DFT results

- the reaction AlCpI* → AlI* + (Cp)* on Al-terminated Al3Ti(110): rev-vdW-DF2 Al-C bond length in the transition state (breaking bond) 2.76 Å, magnitude of the imaginary vibrational wavenumber at the saddle point, slab kept rigid 17 cm^-1, net Bader charge on the adsorbate in the activated complex -0.91 e, zero-point energy correction to the forward activation energy -0.03 eV
- surface reaction Al(CH3)3_ads → Al(CH3)2_ads + CH3_ads on Ru(0001) with an Al precoverage of 13.8 × 10¹⁴ atoms/cm², periodic surface cell of 1.02 square nanometres: rev-vdW-DF2 (remark: the surface itself rearranges) Al-C bond length in the transition state (breaking bond) 3.21 Å, magnitude of the imaginary vibrational wavenumber at the saddle point, slab kept rigid 31 cm^-1, net Bader charge on the adsorbate in the activated complex -0.72 e, zero-point energy correction to the forward activation energy -0.01 eV
- reaction Al(CH3)3* → Al(CH3)2* + CH3* on Al/Ni-terminated NiAl(110) precovered with 1.2 iPr-amd per nm², 1.64 nm² cell, iPr-amd: N,N'-diisopropylacetamidinate: rev-vdW-DF2 (remark: the saddle has no imaginary mode on a rigid slab) Al-C bond length in the transition state (breaking bond) 3.06 Å, net Bader charge on the adsorbate in the activated complex 0.09 e, zero-point energy correction to the forward activation energy -0.03 eV
- the reaction Al(CH3)2(Cp)* → Al(CH3)(Cp)* + CH3* on Al-terminated RuAl(100): rev-vdW-DF2 Al-C bond length in the transition state (breaking bond) 3.65 Å, magnitude of the imaginary vibrational wavenumber at the saddle point, slab kept rigid 242 cm^-1, net Bader charge on the adsorbate in the activated complex -1.83 e, zero-point energy correction to the forward activation energy -0.04 eV
- the reaction Al(C2H5)* + H* → Al* + C2H6* on Al-terminated Al3Ta(110): rev-vdW-DF2 Al-C bond length in the transition state (breaking bond) 2.26 Å, forming C-H bond distance at the TS 1.47 Å, magnitude of the imaginary vibrational wavenumber at the saddle point, slab kept rigid 1305 cm^-1, zero-point energy correction to the forward activation energy -0.02 eV
- ligand dissociation step on Al-terminated gamma-TiAl(110) (Al(CH3CH(CH2)CH3)Br2* → AlBr2* + CH3CH(CH2)CH3*): rev-vdW-DF2 (remark: the saddle has no imaginary mode on a rigid slab) Al-C bond length in the transition state (breaking bond) 2.55 Å, net Bader charge on the adsorbate in the activated complex -1.43 e, zero-point energy correction to the forward activation energy 0.00 eV
- AlH(CH3)Cl* → AlHCl* + CH3* on Al-terminated θ-CuAl2(001): rev-vdW-DF2 Al-C bond length in the transition state (breaking bond) 2.71 Å, magnitude of the imaginary vibrational wavenumber at the saddle point, slab kept rigid 83 cm^-1, net Bader charge on the adsorbate in the activated complex -0.72 e, zero-point energy correction to the forward activation energy -0.01 eV
- Al(acac)I* dissociation to AlI* and acac* on Al/Sc-terminated Al3Sc(111), acac: acetylacetonate: rev-vdW-DF2 (remark: DFT didn't follow the whole path) Al-C bond length in the transition state (breaking bond) 3.34 Å, magnitude of the imaginary vibrational wavenumber at the saddle point, slab kept rigid 41 cm^-1, net Bader charge on the adsorbate in the activated complex -1.84 e, zero-point energy correction to the forward activation energy -0.05 eV
- the reaction Al(CH3)2(Cp)* → Al(CH3)(Cp)* + CH3* on Al/Ir-terminated IrAl(110): rev-vdW-DF2 (remark: close to its periodic image, so may depend on the cell's size) Al-C bond length in the transition state (breaking bond) 3.59 Å, magnitude of the imaginary vibrational wavenumber at the saddle point, slab kept rigid 97 cm^-1, net Bader charge on the adsorbate in the activated complex -0.14 e, zero-point energy correction to the forward activation energy -0.07 eV